DFT results

CuNiAlB2 (space group #65), 1 + 1 superlattice by r2SCAN-L → near-Fermi-level density of states (DOS, window half-width ≈ 0.4 eV) 0.281 states/eV per atom